Simulation summary

compound; case; theory; remark; quadrupole coupling eQVzz/h of ⁹⁵Mo [MHz]; field-gradient asymmetry η
alpha-Al2O3; Mo_Al, charge +2, spin 1/2, about C1 symmetry, nucleus: Mo with 6 O at 1.81 to 2.02 Å, part of the defect and with the most spin; HSE06 hybrid DFT; not checked against measurements; -6.96; 0.22